## Ca3Al4Ga2 (P-62m, hexagonal)
MACE-MPA-0 (machine-learned potential) results
modulus of rigidity (Hill average): 29.34 GPa
VRH-averaged elastic modulus E: 73.10 GPa
C11: 80.28 GPa
C12: 24.55 GPa
C13: 35.23 GPa
C33: 82.42 GPa

## vanadium disilicide (Fddd, orthorhombic), (100)-plane biaxial strain: -1.5%
r2SCAN meta-GGA results
a: 4.531 angstrom
unit-cell edge length b: 7.840 angstrom
length of lattice vector c: 8.239 angstrom
density: 4.861 g/cm^3
avg. NN distance rNN: 2.430 angstrom
shortest V–neighbor distance in the first coordination shell: 2.451 angstrom
lab value: unstrained VSi2 (C40, P6222): density 4.63 g/cm³

## ordered Hg0.4Cd0.6S (R3m, rhombohedral)
GW (G0W0@r2SCAN) results
calculated lowest direct bandgap: 1.110 eV

## WGeSi (P-62m, hexagonal)
DFT (PBEsol) results
remark: without LO-TO splitting
highest optical phonon frequency at Γ: 400 cm⁻¹